α-cristobalite SiO2(101) with 4.9 single silanols per nm², band of the symmetric Ru-C stretch of C bonded to O and Ru (mixed with the skeletal bend at CH bonded to two C and Ru; skeletal bend at C bonded to O and Ru; one mode per cell) at the reacting site after the step Ru(chd)(CO)3 → Ru(chd)(CO)2* + CO (chd = 1,3-cyclohexadiene), 1.6 nm² cell / PBEsol (remark: such values missed their lab check in r2SCAN+rVV10; the product may have lower forms) / band position (harmonic approximation): 510 cm⁻¹
β-Si$_{3}$N$_{4}$(10$\bar{1}$0) with surface densities of 4.5 nm⁻² for NH$_{2}$ and 4.5 nm⁻² for NH, band of the Si-N stretch of NH2 bonded to Si (mixed with the motion of the slab's own bonds; one mode per cell) at the reacting site after the step N-H* + SiMe3(NMe2) → N-SiMe3* + HNMe2, slab model with a cell area of 1.3 nm² / PBEsol (remark: such values missed their lab check in r2SCAN+rVV10; the product may have lower forms) / band position (harmonic approximation): 814 cm⁻¹